First-principles data

Within r2SCAN, InP (F-43m) with Hg replacing 1.56% of the In atoms (3.1×10²⁰ cm⁻³) (ordered neutral dopants, r2SCAN+rVV10 lattice parameters of the pristine host, spin-orbit coupling neglected) (remark: the same calculation in HSE06 missed its lab check) is found to have an energy upshift ΔE of the fundamental absorption edge of 0.146 eV, an optical effective mass of the valence-band holes of 0.528 m₀ and a bare plasma frequency ω_p of 0.894 eV.
Interstitial Co in 3C-SiC (F-43m) (charge +1, 2 unpaired electrons) was studied in r2SCAN, where its on-site force constant of Co along the softest direction equals 16.0 eV/Å², its middle eigenvalue of the on-site force-constant matrix of Co equals 19.5 eV/Å² and its maximum principal value of the onsite force-constant tensor Φ_ii of the cobalt atom equals 19.5 eV/Å².
One impact of a neutral 50 eV Ar atom on bare (100) face of Si0.5Ge0.5 reconstructed into a p(2×2) pattern of tilted dimers (perpendicular impact on a slab at 0 K, lateral offsets of 0.68 Å from Ge lying 4.4 Å below the uppermost host atom and 1.25 Å from Si lying 5.8 Å below it, depth negative above that atom) was studied in r2SCAN molecular dynamics (remark: one trajectory, not a mean), where its ΔPE at 536.8 fs equals 17.19 eV.
An H on metal at an O vacancy holding two H (charge 0) in amorphous In-Ga-Zn oxide (In:Ga:Zn = 2:1:2) was studied in HSE06 on r2SCAN geometries (remark: such values missed their lab check, which had only other elements; a learned potential made the glass; some sites include a lasting rearrangement of the glass), where its site-averaged ²H NMR quadrupolar coupling magnitude C_Q (14 sites) equals 0.062 MHz, its ²H nuclear quadrupole coupling constant C_Q (absolute value, minimum over 14 sites) equals 0.028 MHz, its max. absolute ²H QCC (C_Q, 14 sites) equals 0.087 MHz and its 1σ spread in the magnitude of C_Q(²H) across 14 sites equals 0.016 MHz.
Within PBEsol, the band of the Zr-O stretch of O bonded to two Zn and Zr (mixed with the symmetric Zn-O stretch of O bonded to two Zn and Zr; one mode per cell) at the reacting site after the step O-ZrCl3* + H2O → O-ZrCl2(OH)* + HCl (earlier: ZrCl4 binds at O-H and loses Cl as HCl) on amorphous InGaZnO4 with 6.9 OH per nm² (1.2 nm² cell) (remark: one small patch, and a learned potential made the glass; other bonds also changed, which the equation doesn't show; the product may have lower forms) is found to have a mean internuclear distance r of the bonds taking part in the stretch of 1.954 Å.
Within HISS, near-interface trivalent germanium (two Ge back bonds, one O back bond), HfO2 on Ge(001) (0.4 Å into the Ge from interface 2, the lower (001) face of Ge against HfO2, total charge -1, reaction: Ge-H + H in a bond of the channel → bare Ge + H2) (remark: one path at one site in one model; the bonds that change differ from those named; may include a change elsewhere in the stack; the reactants have a lower arrangement; not checked against measurements) is found to have an energy of the initial state relative to the neutral dangling bond alone, H2 in the gas and an electron at the conduction edge of Ge of 0.30 eV.
Within r2SCAN, the point defect Bi(O) in IrO2 (No. 136) (remark: not checked against measurements) is found to have a heat of solution of bismuth (references: bulk Bi, O2) of 9.04 eV.
the saddle point for H migration into the Ru(10-10) surface (most weakly held atom of an adsorbed H layer, 10.1 atoms per nm² (7 per cell), remainder left on the surface, between the shallow (≤ 2.15 Å) and deeper (2.15–4.3 Å) minima, both lowest-energy sites) was studied in rev-vdW-DF2 (remark: the saddle leads to a state with another adatom moved), where its height of H relative to the top atomic plane of the clean surface equals -2.41 Å, its distance from the hydrogen atom to its nearest ruthenium neighbor equals 1.67 Å, its nearest-neighbor H–H distance between this atom and the rest of the layer equals 4.01 Å and its Bader charge on H equals -0.19 e.
Within HISS, an As vacancy with added O near the interface of Al2O3 on As-terminated In0.5Ga0.5As(001) (1.1 Å into the In0.5Ga0.5As from interface 1, the upper As-terminated (001) face of In0.5Ga0.5As against Al2O3) (remark: one site in one model; includes a wider rearrangement of the stack; not checked against measurements) is found to have a binding energy with respect to atomic O (positive = exothermic binding), q = -1 → -1 of 7.87 eV, an energy released on binding a free O atom with the Fermi level in the middle of the In0.5Ga0.5As band gap of 6.24 eV and an E_bind(O) (isolated-atom reference, exothermic positive, E_F = E_CBM of In0.5Ga0.5As) of 7.08 eV.
An O atom (bonded to 2 In and 1 Zn; 3.01 Å from the defect) at an O vacancy (charge 0; the missing O was bonded to 3 In; nearest metals In at 1.6 Å, In at 2.0 Å, In at 2.4 Å, Zn at 3.1 Å and In at 3.5 Å) in amorphous In-Zn oxide (In:Zn = 2:1) was studied in LAK on r2SCAN geometries (remark: such values missed their lab check; a learned potential made the glass), where its ¹⁷O QCC (C_Q) equals 4.00 MHz.
Within rev-vdW-DF2 with HSE06 band edges, the point defect W(Sn) in Zn2SnO4 (No. 91) (chemical potentials referenced to the elemental phases) (remark: not checked against measurements) is found to have a defect formation enthalpy with the Fermi energy at midgap of -2.63 eV and an equilibrium charge state for a mid-gap Fermi level of 2 e.
Within PBE0-D3(BJ)/SMD//B3LYP-D4, the aqueous cleavage of the Si-N bond of SiF3-N(SiH3)2 (a cluster model of silicon nitride) by acid hydrolysis with H3O⁺ (2 further explicit waters, etchant at 1 mol/L, associative path) (remark: this method missed its lab check) is found to have a Gibbs energy change ΔG for forming the prereaction complex from the separated reactants at 25 °C of 35.7 kJ mol⁻¹, a relative Gibbs energy of TS1 (Si-O formation, 25 °C, separated reactants taken as zero) of 67.1 kJ mol⁻¹, a ΔG for forming the first intermediate, an adduct, from the separate reactants at 25 °C of 64.3 kJ mol⁻¹, a ΔG(separated reactants → TS2) at 25 °C (H transfer) of 71.9 kJ mol⁻¹, a ΔG(IM2) relative to isolated reactants (adduct, T = 25 °C) of 41.1 kJ mol⁻¹ and a G_rel of the 3rd intermediate (adduct, T = 25 °C, zero at isolated reactants) of 34.6 kJ mol⁻¹.
A gain peak (mostly the bend of CH bonded to two O) in the infrared difference spectrum (after less before, reacting groups only, field normal to the surface, 20 cm-1 line width) of the step O-HfCl3* + HCOOH → O-HfCl2(O2CH)* + HCl (earlier: HfCl4 binds at O-H and loses Cl as HCl) on α-cristobalite SiO2(101) surface with 4.9 single silanol groups per nm² (in-plane cell area of 1.6 nm²) was studied in r2SCAN+rVV10 (remark: not checked against measurements; the product may have lower forms), where its IR intensity gained per cell (single-line equivalent at equal height) equals 64 km/mol.
The S(Si)–Au(Si) pair in c-Si (net spin moment: 2 μB for charge +1, 1 μB for charge 0) was studied in HSE06 (remark: the spin is unsure; such values missed their lab check), where its 0 K emission peak width (FWHM) for capture of a CBM electron by the +1 charge state equals 0.11 eV and its spectral width of the emission at T = 0 K (h⁺ capture, initial q = 0) equals 0.12 eV.
AsO(C2O4)(OH)²⁻ (aq) (distorted seesaw, singlet, ligand bound by 2 carboxyl O; ligand, in any protonation state: oxalate) was studied in B3LYP-D4/C-PCM with no outer waters, where its smallest bond length r(As–O) to a ligand carboxyl group equals 2.060 Å, its maximum As–O(carboxyl) bond distance equals 2.685 Å, its bond length R(As–O_oxo) equals 1.682 Å and its As–O_OH distance equals 1.867 Å.
nitrogen at the Σ7 (321)[-111] symmetric tilt grain boundary in body-centered cubic tungsten (solute coverage of one atom per 0.94 nm²) was studied in RPBE (remark: only its sign in r2SCAN was checked against measurements), where its free-surface minus interface segregation energy per solute atom (Rice-Wang, negative = embrittling), with the most stable site on either fracture surface equals -1.29 eV.
Within HSE06, the N(i)–Ga(Al) pair in wurtzite AlN (No. 186) (charge +2, spin 1/2, about C1 symmetry, nucleus: N with 1 N at 1.18 Å and 2 Al at 1.95 to 2.00 Å, part of the defect, 1.18 Å from the atom with the most spin) is found to have a p-orbital spin population in the atom's PAW sphere of 0.163 electrons.
An O atom (bonded to 4 Zn at 1.90 to 2.03 Å) in amorphous Ga-Zn-O with Ga:Zn = 1:5 (defect-free, melt-quenched sample 4) was studied in r2SCAN (remark: such values missed their lab check; a learned potential made the glass), where its ¹⁷O QCC (C_Q) equals 2.34 MHz and its quadrupolar asymmetry parameter η_Q equals 0.38.
An O atom (bonded to 3 In; 2.72 Å from the defect) at an O vacancy holding one H (charge -1; as H on metal; the missing O was bonded to 4 In; nearest metals In at 1.9 Å, In at 2.1 Å, In at 2.4 Å, In at 2.9 Å and Ga at 3.5 Å) in amorphous In-Ga-Zn-O (In:Ga:Zn = 3:2:1) was studied in LAK on r2SCAN geometries (remark: such values missed their lab check; a learned potential made the glass; it may ionize in a larger cell; metals trap two of the electrons, and in HSE06 such forms are almost never as stable as charge +1), where its ¹⁷O QCC (C_Q) equals 5.78 MHz.
Within HSE06, the Si(Al)–Ca(Al) pair in sapphire (Al2O3) (charge +1, spin 1/2, about C1 symmetry, nucleus: Ca with 6 O at 2.06 to 2.36 Å, part of the defect, 4.07 Å from the atom with the most spin) is found to have a C_Q(⁴³Ca) of -5.04 MHz, an electric field gradient asymmetry parameter of 0.58, a Voronoi atomic spin population ρ of 0.015 electrons, a site-projected net spin of s character (PAW sphere) of 0.003 electrons, a p-orbital spin population in the atom's PAW sphere of 0.006 electrons and a N_d↑ − N_d↓ in the atom's PAW sphere of 0.009 electrons.
Within HSE06, Al on Hf's site next to interstitial Cu in monoclinic HfO2 (P21/c) (charge -1, spin 1/2, about C1 symmetry, nucleus: O with 1 Al at 1.89 Å, 1 Cu at 1.95 Å and 2 Hf at 2.12 to 2.16 Å, 1.95 Å from the atom with the most spin) (remark: this charge is never the stable one) is found to have an isotropic ¹⁷O hyperfine constant A_iso of -23.3 MHz, an A_dip(¹⁷O) (A∥ = A_iso + 2A_dip) of -10.4 MHz, a Voronoi atomic spin population ρ of 0.063 electrons, a site-projected net spin of s character (PAW sphere) of 0.003 electrons and a p-orbital spin population in the atom's PAW sphere of 0.047 electrons.
Within r2SCAN, B trapped at a vacancy in V (Im-3m) (B next to 14 V) (remark: run without spin, though r2SCAN would give the crystal moments) is found to have a Bader charge on B of -1.43 e and a volume of the B atom's Bader basin of 14.2 Å3.
Within HSE06 on r2SCAN+rVV10 geometries, layered hexagonal (held flat) GaN with Mg on 18.8% of the cation sites and compensating vacancies on 6.25% of the N sites (stress-free, one quasi-random Ga39Mg9N45 cell) (remark: not checked against measurements) is found to have a ΔE_VBM with respect to the wurtzite phase (aligned at anion sites) of 0.40 eV and a conduction band minimum relative to that of the wurtzite phase, anion-aligned of -0.90 eV.
Within HSE06 on r2SCAN geometries, a Ga atom (bonded to 5 O; 3.85 Å from the defect) at an O vacancy with one H 3.0 Å away (charge -1; as H on metal; the missing O was bonded to 2 Ga and 2 Zn; the metals nearest to the vacant site are Ga at 1.1 Å, Ga at 1.7 Å, Zn at 2.5 Å, Ga at 3.2 Å and Zn at 3.4 Å) in amorphous Ga-Zn oxide (Ga:Zn = 2:1) (remark: such values missed their lab check; a learned potential made the glass; metals trap two of the electrons; includes a lasting rearrangement of the glass; the sign means little, as η is near 1) is found to have a ⁷¹Ga quadrupolar coupling constant C_Q of 6.4 MHz.